Crystal & Case & Theory & Remark & Thermodynamically stable charge state for all Fermi levels in the gap of amorphous In3GaZn2O8 [e] \\
\hline
hydrogen interstitial close to the amorphous HfO2/amorphous In3GaZn2O8 interface & distance to interface 1 = 0.6 Å, in a-HfO2, CN(O) = 1 at q = +1, CN(Hf) = 2 and CN(Zn) = 1 at q = -1 & HISS & one site in one model; shallow levels aren't counted & 1 \\
In-site Sn with added H close to the a-Al2O3/a-In3GaZn2O8 interface & 0.0 angstroms inside the Al2O3 (amorphous) from interface 1 & TASK & one site in one model; shallow levels aren't counted & 2 \\